DFT results

Compound & Space group & System & Method & Change in volume [%] \\
\hline
trigonal Ba$_{2}$ZrTiSe$_{6}$ & P-3m1 & under 3 GPa & PBEsol & -5.662 \\
tetragonal Co$_{2}$Ni$_{3}$Si$_{10}$ & I4/mmm & under 6 GPa & PBEsol & -3.055 \\
tetragonal Hf$_{2}$Zr$_{2}$NbN$_{5}$ & I4/mmm & under 5 GPa & PBE & -1.797 \\
rhombohedral KLiNb$_{2}$O$_{6}$ & R32 & under 16 GPa & PBEsol & -9.231 \\
tetragonal Pb$_{2}$GaVO$_{6}$ & P4/mmm & under 12 GPa & PBE & -6.322 \\
GdCoAgB2 & I-4m2 & at 16 GPa & PBEsol & -7.840 \\
Ca2CuSbO4 & P4/mmm & at 5 GPa & PBE & -5.371 \\
CoNi4Si10 & I4/m & at 10 GPa & r2SCAN & -4.932 \\
trigonal ordered W$_{0.375}$Mo$_{0.625}$N & P3m1 & under 6 GPa & r2SCAN & -1.532 \\
Pb6S3Se2Te & P4/mmm & at 1 GPa & PBEsol & -1.761 \\
tetragonal NaNbO$_{2}$S & P4/mmm & under 10 GPa & PBEsol & -6.116 \\
wurtzite GaN & P63mc & at 5 GPa & PBE & -2.722 \\
Mo2ReS6 & P3m1, no. 156 & at 2 GPa & PBE+D3(BJ) & -3.664 \\
trigonal Ge$_{3}$Ta$_{5}$C$_{5}$Sn$_{3}$ & P3m1 & under 4 GPa & rev-vdW-DF2 & -3.523 \\
rhombohedral AgCu$_{2}$Al & R-3m & under 4 GPa & PBE & -2.933 \\
hcp Cd & - & under 6 GPa & PBEsol & -7.716 \\